DFT results

Calculations on a sheet of S1 Se1 W1 with PBEsol (remark: doubtful) yield an electron affinity of 3.99 eV. Calculations on trigonal Ge3 N4 in P31c ((0001) plane strained biaxially by -2.4%) with PBE yield a mean electron effective mass of 0.26 electron masses. Calculations on monoclinic Al3 As3 In1 P1 in Pm (-2.4% axial strain along [001] at fixed cross-section) with LDA yield a hole mass (harmonic mean over directions) of 0.238 m_e. Calculations on trigonal Pt1 Se6 Sn2 in P-3m1 (uniaxial strain ε = -2.4% along [11-20]) with PET-MAD-S 1.6+D3(BJ) (machine-learned potential) yield a volume of 24.1 Å³ per atom. Calculations on trigonal Mg2 O3 Zn1 in P-3m1 (+1% biaxial strain in (11-20), no Poisson relaxation) with PBEsol yield a mean distance to the nearest neighbour of 2.117 Å, a shortest distance from Mg to its first shell of neighbours of 2.108 Å and a longest distance from Mg to its first shell of neighbours of 2.135 Å. Calculations on orthorhombic Al1 Ga1 N4 P2 in Pmm2 with PBE+D3(BJ) yield a formation energy of 0.02 eV per atom. With PBEsol, we obtain for monoclinic O1 S3 Zn4 in Cm ((010) plane strained biaxially by +2.4%) a mean electron effective mass of 0.14 electron masses. Calculations on Hf5SiN8 in R-3m with PBEsol yield a mean electron effective mass of 0.33 electron masses.